Simulation summary

| Compound | Symmetry | System | Method | Remark | Result |
|---|---|---|---|---|---|
| magnesium silicon arsenide (MgSiAs2) | R-3m | (0001) in-plane biaxial strain of +1% | GGA-PBEsol | without LO-TO splitting | highest optical phonon frequency at Γ 263 1/cm |
| Zr3Nb3CN5 | Cm | - | GGA-PBEsol | - | volume per atom 11.2 Å³ per atom |